DFT results

crystal; symmetry; case; theory; remark; phonon-scattering resonance frequency f_res [THz]
ZnInGaO4; R3m; W on In's site, ordered model, charge +3; PBEsol (partly with r²SCAN force constants) + T-matrix; "not checked against measurements; the defect's scattering is probably a little low; a weak resonance can come from the cell's size; the change in the bonds probably reaches beyond the atoms calculated; the real, disordered material conducts heat much less well"; 1.5
wurtzite gallium(III) nitride; P63mc, #186; Cu in an interstitial position, q = +1; r²SCAN + T-matrix; "not checked against measurements; the defect's scattering is probably a little low; a weak resonance can come from the cell's size"; 2.7
wurtzite AlN; P63mc; Sn on Al's site, charge -1; PBEsol (partly with r²SCAN force constants) + T-matrix; "not checked against measurements; the defect's scattering is probably a little low; a weak resonance can come from the cell's size"; 2.3
boron nitride (BN); F-43m, #216; substitutional W impurity at the B site, charge state q = 0, spin S = 1/2; r²SCAN + T-matrix; "not checked against measurements; leaves out scattering by the defect's spin or reorientation; the force constants are rough"; 2.8